Task: estimate the rev-vdW-DF2 result for *SiBrCl$_{2}$ → *SiCl$_{2}$ + *Br on t-MoSi$_{2}$(112) (tetragonal phase, Si-terminated).
Answer: length of the breaking Si-Br bond in the transition state 2.81 Å, magnitude of the TS imaginary frequency with the slab atoms held fixed 11 1/cm, net Bader charge of the adsorbate at the transition state -0.62 e and ΔZPE‡ (forward) -0.02 eV